Computed values

Calculations on KAg (P4/mmm) with RPBE (remark: doubtful: the cell and its end members may not have kept one structure) yield a mixing enthalpy (reference states: K and Ag, both in space group Fm3̄m) of 18.20 meV/atom.